DFT results

We ran r²SCAN on non-crystalline TaSiOx (Ta:Si = 87:13) (remark: a learned potential made the glass) and found that its static dielectric constant is 16.460.

When non-crystalline Ge–Sb–Te–Se (42 at.% Ge, 7 at.% Sb, 30 at.% Te and 21 at.% Se) is calculated with r²SCAN (remark: a learned potential made the glass), the static dielectric constant is 31.498.

We ran r²SCAN on non-crystalline Ge–As–Se (7 at.% Ge, 31 at.% As and 62 at.% Se) (remark: a learned potential made the glass) and found that its static dielectric constant is 9.722.

We ran r²SCAN on amorphous Si62Ca23B15 oxide (remark: a learned potential made the glass) and found that its static dielectric constant is 5.916.

When non-crystalline Si-Ba-O-N (cation ratio Si:Ba = 60:40, N/(N+O) = 0.2) is calculated with r²SCAN (remark: a learned potential made the glass), the static dielectric constant is 10.917.

We ran r²SCAN on non-crystalline Ge–As–Sb–Se (16 at.% Ge, 21 at.% As, 24 at.% Sb and 39 at.% Se) (remark: a learned potential made the glass) and found that its static dielectric constant is 18.950.

When non-crystalline tin indium gallium oxide (Sn0.62In0.21Ga0.17O1.81) is calculated with r²SCAN (remark: a learned potential made the glass), the static dielectric constant is 14.544.

We ran r²SCAN on non-crystalline TaHfNbOx (Ta:Hf:Nb = 71:21:8) (remark: a learned potential made the glass) and found that its static dielectric constant is 19.216.